Simulation summary

Q: What does SevenNet-0+D3(BJ) (machine-learned potential) give for In2Ga5N7 in I-4m2 (+0.8% biaxial strain in the (001) plane)?
A: The energy relative to the unstrained cell is 0.911 meV/atom and the mean in-plane stress, positive in tension is 1.435 GPa.